Computed values

uncovered (110) face of tantalum, surface Ta atom (bonded to 10 Ta, and to 2 F of the adsorbate; 0.1 Å above the adsorbate-free surface's top heavy atom; one of 3 alike) beside reacted SF6 (split into FS (on Ta) and 5 × F (on Ta)), areal coverage of 0.81 per square nanometer / r2SCAN+rVV10 (remark: other products may be lower) / shortest bond length Ta-Ta: 2.78 Å / longest bond length Ta-Ta: 3.35 Å / shortest bond length Ta-F (to the adsorbate): 2.20 Å / longest bond length Ta-F (to the adsorbate): 2.27 Å